Calculated properties

With r2SCAN+rVV10, we obtain for Y2C in P-3m1 an imaginary part of the interband dielectric function at 3 eV of 6.3 and an imaginary part of the interband dielectric function at 5 eV of 5.0. With r2SCAN+U, we obtain for tetragonal ScCu3Ba2O6 in P4/mmm, no. 123 a net spin moment of 0.00 μ_B/atom.